## tetragonal Ta8Pt in I4/mmm, neutral V_Ta defect (14-fold site), 27 atoms per supercell
r2SCAN results
mean outward shift of the defect site's first shell of neighbours: -0.029 Å
largest shift of a host atom: 0.173 Å

## monoclinic AgSn2Bi(001) surface in P21/m, 11.1 Å thick layer
r2SCAN results
density of states within about 0.2 eV of the Fermi level: 0.389 states/eV per atom

## rhombohedral BeZn4S5 in R3m
GAM results
remark: doubtful: it includes the strain energy of another functional's geometry
formation energy: -0.6 eV per atom

## tetragonal Ru5GeSi4(110) surface in P4/mmm, 8.3 Å thick layer
PET-OMAD-S (machine-learned potential) results
surface energy: 1.7 J/m²

## YPSe in Cm, Br substituting for P (site 1 of 2), 1 in 10
HSE06 results
theoretical gap between filled and empty levels: 0.000 eV

## monoclinic MnPtSe4 in C2/m
HSE06 results
remark: not the ground state
theoretical band gap: 0.0 eV

## n = 2 Ruddlesden–Popper Sr3Ti2O7, Lu_Sr defect (12-fold site), 1 out of 6
B1WC results
theoretical gap between filled and empty levels: 0.000 eV

## rhombohedral SnGe4S4Te(11-20) surface in R3m, 3.9 Å thick layer
HSE06 results
theoretical smallest direct gap: 1.689 eV

## pyrite-type PtN2
optB86b-vdW results
theoretical widest gap near the Fermi level: 1.518 eV
theoretical gap between filled and empty levels: 1.518 eV

## monoclinic Ca2WO5(001) surface in C2, 5.4 Å thick layer
HSEsol results
theoretical smallest direct gap: 5.162 eV

## monoclinic Ir2Al8Ge in C2/m, Sn_Al defect (15-fold site), 4.17% Sn-doped
mBEEF results
density of states within about 0.4 eV of the Fermi level: 0.226 states/eV per atom

## VCo5 in Cmmm, (010) surface, 10.5 Å film
LDA results
remark: doubtful
density of states within about 0.2 eV of the Fermi level: 1.436 states/eV per atom
spin polarisation near the Fermi level: -34.64 %
largest spin moment on one atom: 1.057 μB

## orthorhombic Al2GaPAs2(010) surface in Imm2, 17.8 Å thick layer
revTPSS results
theoretical band gap: 1.0 eV

## LaCo2BP in I4mm, neutral Co vacancy, 25-atom cell, from the pure elements
HSE06 results
remark: doubtful: it includes the strain energy of another functional's geometry
formation energy: 2.0 eV

## tetragonal RhCo2Pt in P4/mmm, neutral H_i defect, 32-atom supercell, elemental reference states
r²SCAN+rVV10 results
remark: doubtful: it includes the strain energy of another functional's geometry
formation energy: 0.3 eV

## Hf3ZrS2Se6 in P3m1, neutral Se vacancy (site 6 of 6), 36-atom cell, from the pure elements
optB88-vdW results
remark: doubtful: it includes the strain energy of another functional's geometry
formation energy: 3.1 eV